Computed values

amorphous In-Ga-Zn-O (In:Ga:Zn = 2:1:3), Zn atom (bonded to 4 O at 1.97 to 2.07 Å), quenched structure 7, no defects | HSE06 on r2SCAN geometries (remark: such values missed their lab check; a learned potential made the glass) | quadrupole coupling C_Q of ⁶⁷Zn -17.7 MHz
amorphous In-Zn-O with In:Zn = 1:5, Zn atom (bonded to 4 O at 1.95 to 2.11 Å), quenched structure 4, no defects | HSE06 on r2SCAN geometries (remark: such values missed their lab check; a learned potential made the glass) | quadrupole coupling C_Q of ⁶⁷Zn 29.5 MHz
amorphous Ga-Zn-O with Ga:Zn = 1:2, Zn atom (bonded to 5 O; 3.83 Å from the defect) at an O vacancy (charge +2; the missing O was bonded to 1 Ga and 3 Zn; nearest metals Ga at 2.1 Å, Zn at 2.3 Å, Zn at 2.4 Å, Zn at 2.5 Å and Zn at 3.2 Å) | LAK on r2SCAN geometries (remark: such values missed their lab check; a learned potential made the glass) | quadrupole coupling C_Q of ⁶⁷Zn -24.9 MHz
amorphous In-Zn-O with In:Zn = 1:3, Zn atom (bonded to 4 O; 2.45 Å from the defect) at an O vacancy with one H 3.9 Å away (charge -1; as H on metal; the missing O was bonded to 1 In and 3 Zn; the metals nearest to the vacant site are Zn at 1.5 Å, Zn at 1.7 Å, Zn at 1.8 Å, Zn at 2.6 Å and Zn at 2.9 Å) | HSE06 on r2SCAN geometries (remark: such values missed their lab check; a learned potential made the glass; metals trap two of the electrons, and in HSE06 such forms are almost never as stable as charge +1) | quadrupole coupling C_Q of ⁶⁷Zn 10.6 MHz
amorphous In-Zn-O with In:Zn = 5:1, Zn atom (bonded to 4 O; 3.61 Å from the defect) at interstitial H (charge -1; as H on metal; nearest metals In at 1.7 Å, In at 1.8 Å, In at 2.7 Å, Zn at 3.4 Å and Zn at 3.6 Å) | DFT-r2SCAN (remark: such values missed their lab check; a learned potential made the glass; usually not the lowest form at this charge) | quadrupole coupling C_Q of ⁶⁷Zn 30.1 MHz | field-gradient asymmetry η 0.71
amorphous Ga-Zn-O with Ga:Zn = 1:1, Zn atom (bonded to 4 O at 1.88 to 2.12 Å), quenched structure 8, no defects | DFT-r2SCAN (remark: such values missed their lab check; a learned potential made the glass) | quadrupole coupling C_Q of ⁶⁷Zn -25.8 MHz | field-gradient asymmetry η 0.83
amorphous In-Ga-Zn-O (In:Ga:Zn = 1:3:6), Zn atom (bonded to 4 O; 2.84 Å from the defect) at interstitial H (charge +1; as a hydroxyl; nearest metals Zn at 2.3 Å, Zn at 2.4 Å, Zn at 2.5 Å, Ga at 2.8 Å and Zn at 2.8 Å) | HSE06 on r2SCAN geometries (remark: such values missed their lab check; a learned potential made the glass) | quadrupole coupling C_Q of ⁶⁷Zn -17.7 MHz
InGaZnO₄ in a low-density amorphous state at 5.24 g/cm³, Zn atom (bonded to 5 O; 3.69 Å from the defect) at an O vacancy holding one H (charge -1; as H on metal; the missing O was bonded to 2 In and 1 Zn; nearest metals In at 1.5 Å, In at 1.8 Å, Zn at 2.1 Å, Ga at 3.3 Å and Zn at 3.5 Å) | LAK on r2SCAN geometries (remark: such values missed their lab check; a learned potential made the glass; it may ionize in a larger cell; metals trap two of the electrons, and in HSE06 such forms are almost never as stable as charge +1) | quadrupole coupling C_Q of ⁶⁷Zn -27.8 MHz
amorphous In-Zn-O with In:Zn = 2:1, Zn atom (bonded to 4 O; 2.62 Å from the defect) at interstitial H (charge +1; as a hydroxyl; nearest metals Zn at 2.4 Å, Zn at 2.5 Å, In at 2.6 Å, Zn at 2.6 Å and Zn at 3.0 Å) | LAK on r2SCAN geometries (remark: such values missed their lab check; a learned potential made the glass) | quadrupole coupling C_Q of ⁶⁷Zn 25.8 MHz
amorphous In-Ga-Zn-O (In:Ga:Zn = 2:1:2), Zn atom (bonded to 5 O; to 4 O without the defect; 3.27 Å from the defect) at an O vacancy with one H 3.2 Å away (charge -1; as H on metal; the missing O was bonded to 1 In, 1 Ga and 2 Zn; the metals nearest to the vacant site are Ga at 1.5 Å, In at 1.9 Å, Zn at 2.2 Å, In at 3.0 Å and In at 3.6 Å) | HSE06 on r2SCAN geometries (remark: such values missed their lab check; a learned potential made the glass; metals trap two of the electrons, and in HSE06 such forms are almost never as stable as charge +1; the sign means little, as η is near 1) | quadrupole coupling C_Q of ⁶⁷Zn 19.0 MHz
amorphous In-Ga-Zn-O (In:Ga:Zn = 1:1:4), Zn atom (bonded to 4 O; to 5 O without the defect; 2.56 Å from the defect) at an O vacancy (charge +2; the missing O was bonded to 1 In, 1 Ga and 2 Zn; nearest metals Zn at 2.6 Å, In at 2.6 Å, Ga at 2.7 Å, Zn at 2.8 Å and Ga at 3.2 Å) | DFT-r2SCAN (remark: such values missed their lab check; a learned potential made the glass) | quadrupole coupling C_Q of ⁶⁷Zn 28.7 MHz | field-gradient asymmetry η 0.12
amorphous Ga-Zn-O with Ga:Zn = 2:1, Zn atom (bonded to 4 O; 2.39 Å from the defect) at an O vacancy holding one H (charge +1; as H on metal; the missing O was bonded to 2 Ga and 2 Zn; nearest metals Zn at 1.9 Å, Ga at 1.9 Å, Zn at 2.4 Å, Ga at 2.4 Å and Zn at 3.4 Å) | LAK on r2SCAN geometries (remark: such values missed their lab check; a learned potential made the glass) | quadrupole coupling C_Q of ⁶⁷Zn -23.3 MHz
amorphous In-Ga-Zn-O (In:Ga:Zn = 3:1:1), Zn atom (bonded to 4 O; 2.15 Å from the defect) at an O vacancy (charge +2; the missing O was bonded to 2 In and 2 Zn; nearest metals Zn at 2.1 Å, In at 2.2 Å, In at 2.4 Å, Zn at 3.1 Å and In at 3.8 Å) | HSE06 on r2SCAN geometries (remark: such values missed their lab check; a learned potential made the glass) | quadrupole coupling C_Q of ⁶⁷Zn 27.2 MHz
amorphous In-Ga-Zn oxide (In:Ga:Zn = 1:4:1), Zn atom (neighbours O at 1.88, 1.93, 2.04 and 2.09 Å; nearest metal Ga at 2.93 Å; 2.67 Å from the defect) at an O vacancy (charge +2; the missing O was bonded to 2 Ga and 1 Zn; nearest metals Ga at 2.0 Å, Ga at 2.3 Å, Ga at 2.6 Å, Zn at 2.7 Å and In at 3.4 Å) | DFT-r2SCAN (remark: such values missed their lab check; a learned potential made the glass; includes a lasting rearrangement of the glass) | quadrupole coupling C_Q of ⁶⁷Zn 27.0 MHz | field-gradient asymmetry η 0.81
amorphous In-Ga-Zn oxide (In:Ga:Zn = 1:2:1), Zn atom (bonded to 4 O; 3.14 Å from the defect) at interstitial H (charge -1; as H on metal; nearest metals In at 1.7 Å, Ga at 1.8 Å, Ga at 2.5 Å, Zn at 3.1 Å and Ga at 3.4 Å) | HSE06 on r2SCAN geometries (remark: such values missed their lab check; a learned potential made the glass; usually not the lowest form at this charge; includes a lasting rearrangement of the glass; the sign means little, as η is near 1) | quadrupole coupling C_Q of ⁶⁷Zn -13.9 MHz
amorphous In-Zn oxide (In:Zn = 1:2), Zn atom (bonded to 4 O; 3.90 Å from the defect) at an O vacancy with two H 4.3 Å away (charge 0; as two H on metals; the missing O was bonded to 4 In; the metals nearest to the vacant site are In at 2.2 Å, In at 2.7 Å, In at 2.7 Å, In at 2.9 Å and Zn at 3.0 Å) | DFT-r2SCAN (remark: such values missed their lab check; a learned potential made the glass; includes a lasting rearrangement of the glass) | quadrupole coupling C_Q of ⁶⁷Zn 12.0 MHz | field-gradient asymmetry η 0.61
amorphous Ga-Zn-O with Ga:Zn = 1:5, Zn atom (bonded to 4 O; 3.06 Å from the defect) at an O vacancy holding two H (charge +2; as one H on metal and a hydroxyl; the missing O was bonded to 4 Zn; nearest metals Zn at 1.9 Å, Zn at 1.9 Å, Zn at 2.3 Å, Zn at 2.9 Å and Zn at 3.1 Å) | HSE06 on r2SCAN geometries (remark: such values missed their lab check; a learned potential made the glass) | quadrupole coupling C_Q of ⁶⁷Zn 18.7 MHz
amorphous In-Ga-Zn-O (In:Ga:Zn = 5:1:3), Zn atom (bonded to 4 O; 3.15 Å from the defect) at an O vacancy holding one H (charge -1; as H on metal; the missing O was bonded to 1 In, 1 Ga and 1 Zn; nearest metals Zn at 1.5 Å, In at 2.1 Å, Ga at 2.5 Å, Zn at 3.3 Å and Zn at 3.4 Å) | LAK on r2SCAN geometries (remark: such values missed their lab check; a learned potential made the glass; it may ionize in a larger cell; metals trap two of the electrons, and in HSE06 such forms are almost never as stable as charge +1) | quadrupole coupling C_Q of ⁶⁷Zn 20.8 MHz